DFT results

crystal  symmetry  case  method  density of electronic states g(E) within roughly 0.2 eV on either side of the Fermi level [states/eV per atom]  energy difference ΔE with respect to the unstrained lattice [meV/atom]  avg. in-plane stress (+ = tension) [GPa]
Rh8Au  I4/mmm  -3% biaxial strain in the (001) plane  PBEsol  1.512  35.90  -14.51